Computed values

AgCuIn4 (I422), (100) surface, 6.8 Å film; DFT-r2SCAN; surface formation energy 0.5 J m⁻²
B3 AlP, (110) facet, 7.8 Å thick; DFT-PBE; surface formation energy 0.9 J m⁻²
Fe4Co (R-3m), (10-11) surface, 4.2 Å film; PET-OMat-S (machine-learned potential); surface formation energy 3.0 J m⁻²
MgZn3O4 (P3m1), (11-20) surface, 4.9 Å film; PBE+D3 (remark: doubtful: it includes the strain energy of another functional's geometry); surface formation energy 1.4 J m⁻²
CoFe (Cmmm, #65), (100) facet, 6.9 Å thick; LDA (VWN) (remark: doubtful: it includes the strain energy of another functional's geometry); surface formation energy 3.2 J m⁻²
KAgSb2S4 (C2, #5), (100) facet, 6.8 Å thick; DFT-r2SCAN; surface formation energy 0.1 J m⁻²
ordered Sn0.5Si0.5O2 (Cmmm, #65), (010) facet, 13.0 Å thick; rigid-ion Morse (force field); surface formation energy 1.9 J m⁻²
WN (P63mc, #186), (10-10) facet, 7.5 Å thick; DFT-PBEsol; surface formation energy 1.6 J m⁻²
Ca2PbO4 (Pbam, #55), (010) facet, 4.9 Å thick; DFT-PBEsol; surface formation energy 1.2 J m⁻²
Co (Fm-3m), (111) surface, 22.0 Å film; MEAM (force field); surface formation energy 2.1 J m⁻²; vs measured: Co (Fm-3m): mean surface energy = 1.95 J/m² (solid at melting point)
ZnSiAsSb (R3m, #160), (11-20) facet, 4.1 Å thick; DFT-PBE; surface formation energy 0.5 J m⁻²
Tl2FeGeTe4 (I-42m, #121), (100) facet, 8.2 Å thick; SevenNet-l3i5 (machine-learned potential); surface formation energy 0.1 J m⁻²
ordered Hf0.5Ti0.5Si (Pmc21, #26), (010) facet, 10.3 Å thick; DFT-PBE; surface formation energy 2.3 J m⁻²
Ti2InC MAX phase, (11-20) facet, 6.2 Å thick; DFT-PBEsol; surface formation energy 2.4 J m⁻²
ordered Pt2Ge0.5Si0.5 (C2/m, #12), (010) facet, 6.0 Å thick; PET-OMAD-S (machine-learned potential); surface formation energy 1.6 J m⁻²
ordered W0.5Mo0.5Si2 (C2/m, #12), (100) facet, 11.8 Å thick; DFT-PBE; surface formation energy 2.4 J m⁻²